DFT results

| Crystal | Space group | Case | Theory | Remark | Result |
|---|---|---|---|---|---|
| TiSi2 | Fddd | random substitution of titanium by hafnium, 24.8 per 100 lattice sites, or 74% of the Ti sites | PBEsol | - | shortest Ti–Ti distance 3.25 Å; smallest separation between any titanium atom and its nearest hafnium neighbour 3.23 Å; smallest separation between any titanium atom and its nearest silicon neighbour 2.55 Å; shortest Hf–Hf distance 3.23 Å; smallest separation between any hafnium atom and its nearest silicon neighbour 2.61 Å; shortest Si–Si distance 2.50 Å |
| a-In–Ga–Zn–O with cation ratio In:Ga:Zn = 10:1:1 | - | Ga atom (bonded to 5 O; 2.84 Å from the defect) at an O vacancy holding one H (charge +1; as H on metal; the missing O was bonded to 2 Ga and 1 Zn; nearest metals Ga at 1.8 Å, Zn at 1.9 Å, Ga at 2.8 Å, Ga at 3.2 Å and In at 3.5 Å) | HSE06 on r²SCAN geometries | such values missed their lab check; a learned potential made the glass | ⁷¹Ga C_Q 24.2 MHz |
| amorphous indium gallium oxide with an atomic In:Ga ratio of 1:2 | - | O atom (bonded to 1 In and 2 Ga; 3.58 Å from the defect) at an O vacancy holding two H (charge 0; as two H on metals; the missing O was bonded to 3 Ga; nearest metals Ga at 1.9 Å, Ga at 2.3 Å, Ga at 2.7 Å, Ga at 3.0 Å and Ga at 3.3 Å) | HSE06 on r²SCAN geometries | such values missed their lab check; a learned potential made the glass; includes a lasting rearrangement of the glass | ¹⁷O quadrupole coupling C_Q (eQV_zz/h) 5.39 MHz |
| w-AlN | - | Al-site Ti, charge -1, 2 unpaired electrons, no free-carrier scattering, 1e20 defects/cm³ | PBEsol (partly with r²SCAN force constants) + T-matrix and Boltzmann transport | the same calculation in r2SCAN missed its lab check on dopants that give free carriers; the defect's scattering is probably a little low; leaves out scattering by the defect's spin or reorientation | mean defect scattering rate of 2 THz phonons 1.0 ns⁻¹; mean defect scattering rate of 3 THz phonons 9.9 ns⁻¹; mean defect scattering rate of 4 THz phonons 130 ns⁻¹; mean defect scattering rate of 6 THz phonons 170 ns⁻¹; mean defect scattering rate of 8 THz phonons 110 ns⁻¹; mean defect scattering rate of 12 THz phonons 96 ns⁻¹ |
| a 6-atom Ta cluster on monolayer MoTe2 | - | unreacted with the surface | r²SCAN+rVV10 | this method missed its lab check; the program warned about an electronic state; the flat form isn't level | energy difference between heaped or upright and flat-lying structures (former minus latter) -3.23 eV |
| clean surface of amorphous HfO2 | - | ligand transfer O* + CF4 → O-CF3* + F*, which hands F to a top Hf atom (originally bonded to 5 O), 1.19 nm² cell | ωB97M-V//r²SCAN+rVV10 | not checked against measurements; one patch of a glass that a learned potential made | reactant adsorption energy before reaction (negative means binding) -0.48 eV; E(product) − E(separated reactants) -2.15 eV; product energy relative to the isolated reactants, at the most favourable site found -3.03 eV |
| gas-phase reaction Si(CH3)3(NH2) + NH3 → Si(CH3)2(NH2)2 + CH4 | - | - | r²SCAN-D4//ωB97X-D3(BJ) | - | enthalpy of reaction at 298 K -68.3 kJ/mol |
| GaN | P63mc | Ga primary knock-on atom (PKA), wurtzite structure, bonded to 4 N, 192-atom cell at 0 K, kicked along [-0.7 1 -0.3 0.12], 50° from pointing at a bonded neighbour, on a line that passes 0.8 Å from the Ga atom 3.1 Å ahead, one trajectory after a recoil of 35.7 eV | r²SCAN molecular dynamics | - | E_kin of the PKA at 57.61 fs 1.30 eV; E_kin of the PKA at 87.96 fs 0.13 eV; E_kin of the PKA at 129.76 fs 0.16 eV; E_kin of the PKA at 194.95 fs 0.12 eV; E_kin of the PKA at 290.02 fs 0.24 eV; E_kin of the PKA at 436.63 fs 0.01 eV |
| vitreous LaAlO3 | - | one Ar atom, at one cell's bottleneck, in a ring of 4 Al, 2 La and 6 O atoms, centred 1.13 Å from the nearest atom of the undisturbed glass, closest contact Ar to O 2.59 Å | transition-state theory on r²SCAN+rVV10 | not checked against measurements; a learned potential made the glass; bonds of the glass change; uncertain by an order of magnitude or more; a real film may be far more permeable | log₁₀[P/(mol m⁻¹ s⁻¹ Pa⁻¹)] (that cell, dilute gas, 25 °C) -75.3; log₁₀[P/(mol m⁻¹ s⁻¹ Pa⁻¹)] (that cell, dilute gas, 200 °C) -52.7; log₁₀[P/(mol m⁻¹ s⁻¹ Pa⁻¹)] (that cell, dilute gas, 400 °C) -41.3 |
| SiHCl3/N(CH3)2-covered tetragonal WSi2(112) (Si-terminated, 4.0 N(CH3)2/nm²) | - | 1.24 nm² cell | rev-vdW-DF2 | - | r(Cl–Si) within the adsorbate 2.05 Å; r(Si–H) within the adsorbate 1.48 Å |
| elementary step CHCHCCH* + * → CHCCHC* + H* on Rh(100) | - | - | harmonic transition-state theory on optB88-vdW//rev-vdW-DF2 | the same calculation in rev-vdW-DF2 missed its lab check on barriers | lg(k_fwd/s⁻¹) at 200 °C 6.0; lg(k_fwd/s⁻¹) at 300 °C 7.3; lg(k_fwd/s⁻¹) at 400 °C 8.2; log10 of the reverse rate coefficient in s⁻¹ per surface site at 300 °C, for unit coverages of the reacting species 7.5 |
| surface reaction SiFI* → SiF* + I* over ZrSi2(021), Si-terminated, axes c < a < b | - | - | harmonic transition-state theory on r²SCAN+rVV10//rev-vdW-DF2 | the same calculation in rev-vdW-DF2 missed its lab check on barriers | lg(k_fwd/s⁻¹) at 200 °C 9.5; lg(k_fwd/s⁻¹) at 300 °C 10.0; lg(k_fwd/s⁻¹) at 400 °C 10.4; log10 of the reverse rate coefficient in s⁻¹ per surface site at 300 °C, for unit coverages of the reacting species 1.3 |